Task: estimate the r2SCAN result for tetragonal CuGa2AsTe2 [I-4m2, tetragonal].
Answer: max. principal κL (300 K, BTE, r2SCAN) 15.23 W m-1 K-1 and increase in κL from natural abundance to isotopically pure at 300 K in r2SCAN 2.93 %

Task: estimate the r2SCAN+rVV10 result for monoclinic ordered InSe0.75S0.25 [Cm, monoclinic] (temperature: 300).
Answer: max. principal κL (300 K, BTE, r2SCAN) 10.52 W m-1 K-1, isotopically pure average lattice thermal conductivity at 300 K (r2SCAN, BTE) 7.17 W m-1 K-1, τ_4ph⁻¹/τ_tot⁻¹ for heat-carrying modes (r2SCAN-BTE, T = 300 K) 15.3 %, mean free path above which phonons carry half of the heat at 300 K (Boltzmann transport, r²SCAN) 88.1 nm, lattice thermal conductivity κa at 300 K from r2SCAN BTE calculations 1.62 W m-1 K-1 and phonon thermal conductivity along b at 300 K from r²SCAN Boltzmann transport calculations 10.52 W m-1 K-1

Task: estimate the r2SCAN result for rhombohedral ScAsO3 [R3m, rhombohedral].
Answer: max. principal κL (300 K, BTE, r2SCAN) 13.51 W m-1 K-1

Task: estimate the r2SCAN+rVV10 result for Sr3Al2P4 [C2/c].
Answer: max. principal κL (300 K, BTE, r2SCAN) 3.01 W m-1 K-1

Q: What does r2SCAN+rVV10 give for triclinic ordered GeSe0.5S0.5 [P-1, triclinic]?
A: The max. principal κL (300 K, BTE, r2SCAN) is 6.84 W m-1 K-1.

Q: What does r2SCAN give for BaCa(CO3)2 [P21/m]?
A: The max. principal κL (300 K, BTE, r2SCAN) is 1.53 W m-1 K-1.

Q: What does r2SCAN give for monoclinic Gd3As2Te [C2/m, monoclinic] (temperature: 300) (remark: without scattering by electrons or spins; metallic, and in good metals electrons carry most of the heat; the lattice part leaves out scattering by electrons, so may be too high)?
A: The max. principal κL (300 K, BTE, r2SCAN) is 9.92 W m-1 K-1, the isotopically pure average lattice thermal conductivity at 300 K (r2SCAN, BTE) is 9.42 W m-1 K-1, the lattice thermal conductivity κa at 300 K from r2SCAN BTE calculations is 9.67 W m-1 K-1, the phonon thermal conductivity along b at 300 K from r²SCAN Boltzmann transport calculations is 8.62 W m-1 K-1 and the κph ∥ c (300 K, BTE, r2SCAN) is 9.70 W m-1 K-1.

Q: What does r2SCAN give for 2H-silver cobaltite [P6_3/mmc, hexagonal]?
A: The max. principal κL (300 K, BTE, r2SCAN) is 93.09 W m-1 K-1.